Sc2Co3Sn2 [R3m] / r2SCAN (remark: doubtful: it includes the strain energy of another functional's geometry) / E_f -0.37 eV/atom
Ca3CdO [Pm-3m] / r2SCAN / E_f -1.41 eV/atom
monoclinic La2AgP2O [C2/m] / PBEsol / E_f -1.74 eV/atom
HfTa4MoSi4 [P4/m] / LDA (remark: doubtful: it includes the strain energy of another functional's geometry) / E_f -0.59 eV/atom
tetragonal ordered HfIrCoIn0.5Ga0.5 [P-4m2] / PET-OMat-S (machine-learned potential) / E_f -0.55 eV/atom
rhombohedral HfAl4C5 [R-3m] / r2SCAN / E_f 0.13 eV/atom
tetragonal TiMnPd6 [P4/mmm] / LAK (remark: doubtful: it includes the strain energy of another functional's geometry) / E_f -0.42 eV/atom
rhombohedral Mg3S2Se [R3m] / MACE-MPA-0 (machine-learned potential) / E_f -1.36 eV/atom
orthorhombic CuAlSnSe4 [Imma] / MS2 / E_f -0.54 eV/atom
Al2Ni [I41/amd] / MACE-MPA-0 (machine-learned potential) / E_f -0.41 eV/atom
tetragonal Sr2TiNbO6 [I4/m] / r2SCAN / E_f -3.34 eV/atom
monoclinic TlAsP2Se6 [P21] / r2SCAN (remark: doubtful: it includes the strain energy of another functional's geometry) / E_f -0.19 eV/atom
YAl2Ga6 [P6/mmm] / PBEsol / E_f -0.14 eV/atom
tetragonal MnNiAl2 [P4/mmm] / SCAN (remark: doubtful: it includes the strain energy of another functional's geometry) / E_f -0.58 eV/atom
hexagonal LuHI2 [P63/mmc] / r²SCAN-L (remark: doubtful: it includes the strain energy of another functional's geometry) / E_f -1.33 eV/atom
tetragonal TiRu4Ge3 [I4/mmm] / RPA@r²SCAN / E_f -0.47 eV/atom
cubic Rh7Au [Fm-3m] / PET-OMat-S (machine-learned potential) / E_f 0.11 eV/atom
rhombohedral Cs3In3As2 [R-3m] / HSE06 (remark: doubtful: it includes the strain energy of another functional's geometry) / E_f -0.12 eV/atom
orthorhombic ordered PbS0.25Se0.5Te0.25 [Imma], Imma ordering, 62% unlike pairs / PET-OMAD-S (machine-learned potential) / E_f -0.46 eV/atom
tetragonal Lu2Pd3ZnSi4 [P-4m2] / PBEsol / E_f -0.79 eV/atom
triclinic TeSe [P1] / AM05 / E_f -0.02 eV/atom
Cd3P2O8 [P-1] / SCAN+rVV10 (remark: doubtful: it includes the strain energy of another functional's geometry) / E_f -2.10 eV/atom
RbKBa2P2 [P-4m2] / HSE06 / E_f -0.74 eV/atom
orthorhombic C10H6N4O4 [Fmmm] / r2SCAN (remark: doubtful: it includes the strain energy of another functional's geometry) / E_f -0.35 eV/atom
triclinic ordered NaSbTe0.5Se1.5 [P1] / r2SCAN / E_f -0.69 eV/atom
rhombohedral In6AlAs7 [R3m] / r2SCAN / E_f -0.41 eV/atom
cubic NiZnAs [F-43m] / MS1 (remark: doubtful: it includes the strain energy of another functional's geometry) / E_f -0.25 eV/atom
trigonal Mg2HgBeTe4 [P3m1] / r2SCAN / E_f -0.61 eV/atom
monoclinic InBiS2 [C2/m] / HSE06 (remark: doubtful: it includes the strain energy of another functional's geometry) / E_f -0.44 eV/atom
Sr4N2FBr [R-3m] / PBEsol / E_f -1.68 eV/atom
monoclinic ordered Ti3Te0.5S0.5 [Pm] / PET-OMat-S (machine-learned potential) / E_f -0.55 eV/atom
Ag2CuSn [P3m1] / PBEsol / E_f 0.16 eV/atom